With RPBE-D3//r²SCAN+rVV10, we obtain for P(OEt)3 adsorbed on hydroxylated α-Al2O3(0001), with 15.3 bridging OH per nm² (coverage 0.73 per nm², intact) (remark: not checked against measurements) an E$_{ad}$ (negative values indicate attraction to the surface) of -1.01 eV.
With PBEsol on rescaled r²SCAN geometries, we obtain for cleavage on the (100) plane of RhAl (rhodium aluminide) (Pm$\bar{3}$m) (stepped fracture surface, lateral cell size 4.21 Å by 4.21 Å) (remark: not checked against measurements; may be of another magnetic state) an ideal work of separation to form two relaxed surfaces in the most favorable configuration found with r2SCAN of 5.05 J/m^2.
Calculations on the reaction AlMe2(OiPr) → AlC4H10O* + CH3* (AlMe2(OiPr) = isopropoxodimethylaluminium) at a full inhibitor layer of acetic acid (bound by AcOH → C2H3O2* + ½ H2; 7.4 per nm²) on W (110), bare (1.48 nm² supercell, gas pressure 10 Pa) with transition-state theory on rev-vdW-DF2//r²SCAN+rVV10 (remark: not checked against measurements; from a constrained structure, not a true saddle; with estimated vibrations) yield a lg(k/s⁻¹) for the reaction starting from the adsorbed state, 250 °C of -60.4.
With r²SCAN with a full core hole, we obtain for an O atom (neighbours In at 2.15 Å (which has 6 O), In at 2.19 Å (6 O), In at 2.36 Å (6 O), Zn at 2.39 Å (5 O)) in amorphous In-Ga-Zn oxide (In:Ga:Zn = 1:1:4) (defect-free, quenched sample 4, 1 eV broadening, energy scale calibrated to ZnO's measured peak) (remark: not checked against measurements; a learned potential made the glass) a peak photoabsorption cross section in the single-peaked O K-edge spectrum of 1.31 Mb.
With HSE06 on r²SCAN geometries, we obtain for a Zn atom (neighbours O at 1.89, 1.92, 1.95 and 2.09 Å; nearest metal Ga at 2.91 Å; 2.39 Å from the defect) at interstitial H (charge +1; as a hydroxyl; nearest metals Zn at 2.4 Å, Zn at 2.6 Å, In at 2.7 Å, In at 2.7 Å and In at 2.8 Å) in In-Ga-Zn oxide (amorphous, 2:2:1 metal atomic ratio) (remark: such values missed their lab check; a learned potential made the glass) a ⁶⁷Zn quadrupole coupling C_Q (eQV_zz/h) of 26.3 MHz and an EFG asymmetry parameter η of 0.32.
With HSE06 ΔSCF on r²SCAN+rVV10 geometries, we obtain for a C atom (in C3H7Cl2Si; bonded to 2 H and 2 C) of the adsorbed product of the step O-H* + Si(nPr)Cl3 → O-Si(nPr)Cl2* + HCl on amorphous SiO$_2$ with 4.1 OH groups/nm² (adsorbed at an areal density of 0.69/nm²) (remark: not checked against measurements; one small patch, and a learned potential made the glass; the surface is metastable, as it has a lower form; the product may have lower forms) a core-level C 1s binding-energy shift (relative to C bonded to 2 H and 2 C in gaseous Si(nPr)Cl3) of -0.53 eV.
With r²SCAN-D4/SMD//B3LYP-D4 with no outer waters, we obtain for the aqueous conversion of [SnCl5(H2O)]⁻ (octahedral, singlet) to [SnCl5]⁻ (trigonal bipyramidal, singlet) (balanced by liquid water) (remark: not checked against measurements) a standard Gibbs energy change at 25 °C of 20.2 kJ mol⁻¹.
With r²SCAN+rVV10, we obtain for a full inhibitor layer of ethanol (bound by EtOH → C2H5O* + ½ H2) on bare Co(0001) (1.47 nm² cell, 5.4 molecules per nm²) a largest gap diameter with the least tightly bound molecule missing of 2.7 Å, an A$_{vdW}$/A$_{surface}$, with A$_{vdW}$ the area covered by the molecules' van der Waals spheres of 0.95, a diameter of the largest opening between the molecules of 0.4 Å and a mean h$_{top}$ of the molecules, measured from the surface of 4.5 Å.
Calculations on one Ir atom on free-standing monolayer h-BN with a four-atom hole (one B and its three neighbours) with RPBE on r²SCAN+rVV10 geometries (remark: not checked against measurements; leaving the opening costs more) yield an E$_b$ for penetration through the sheet, from the landing site of 0.05 eV.
Calculations on Cd-doped wurtzite ZnO with Cd on 25% of cation sites (single-domain (0001) epitaxial film, -1% biaxial strain, alloy modeled by one Zn$_{36}$Cd$_{12}$O$_{48}$ SQS) with r2SCAN (remark: not checked against measurements) yield a piezoelectric coefficient e$_{33}$ of 1.25 C/m2, a piezoelectric coefficient e$_{31}$ of -0.72 C/m2, a piezoelectric coefficient e$_{15}$ of -0.56 C/m2 and an e31,f of -1.41 C/m2.
With r²SCAN+rVV10, we obtain for zinc-blende-type AlN alloyed with Sc at a cation fraction of 41.7% (fully relaxed Al$_{28}$Sc$_{20}$N$_{48}$ supercell, one special quasi-random structure) (remark: not checked against measurements) a ΔE vs. wurtzite (B4) of 51.9 meV per formula unit.
With r2SCAN, we obtain for wurtzite GaN with Be on 16.7% of the cation sites and Zr on 16.7% of the cation sites (stress-free, one quasi-random Ga32Be8Zr8N48 cell, single domain) (remark: the same calculation in r2SCAN+rVV10 missed its lab check) a 33 component of the piezoelectric strain tensor d of 9.9 pm/V, a 31 component of the piezoelectric strain tensor d of -3.8 pm/V, a 15 component of the piezoelectric strain tensor d of -1.9 pm/V and a substrate-clamped piezoelectric response d33,f along c of 6.66 pm/V.